Simulation summary

Ta2C (space group P-3m1), Al migration by the vacancy mechanism, on Ta's site, paired with a vacancy of Ta by r²SCAN → magnetic moment of Al (in the lowest state) 0.0 μB, relaxation volume (in the lowest state) -4.1 Å³, shortest Al-C distance (in the lowest state) 2.17 Å